DFT results

According to r²SCAN, a Ga atom (bonded to 4 O; 3.49 Å from the defect) at an O vacancy holding one H (charge -1; as H on metal; the missing O was bonded to 1 Ga and 2 Zn; nearest metals Ga at 1.8 Å, Zn at 2.1 Å, In at 2.5 Å, Zn at 3.0 Å and Zn at 3.4 Å) in a-InGaZnO4 (remark: such values missed their lab check; a learned potential made the glass; metals trap two of the electrons, and in HSE06 such forms are almost never as stable as charge +1; includes a lasting rearrangement of the glass; the sign means little, as η is near 1) has a ⁷¹Ga quadrupolar coupling constant C_Q of 13.7 MHz and a ηQ of 0.94.